DFT results

Within BEEF-vdW, RhMnHfGe in F-43m is found to have a lowest optical phonon frequency at Γ (imaginary shown as negative) of 167.8 1/cm. Within PET-OMat-S (machine-learned potential), In4Pd5Ni in C2/m is found to have a lowest optical phonon frequency at Γ (imaginary shown as negative) of 24.18 1/cm. Within EAM (force field), PtCu3 in Pm-3m is found to have a lowest optical phonon frequency at Γ (imaginary shown as negative) of 143.0 1/cm. Al3GaY3P7 in R3m was studied in PET-MAD-S 1.6 (machine-learned potential), where its lowest optical phonon frequency at Γ (imaginary shown as negative) equals -35.31 1/cm.